[r2SCAN] monoclinic Pd4CuAg (C2/m, monoclinic): mean distance from the Ag site to its 12 nearest neighbours = 2.772 Å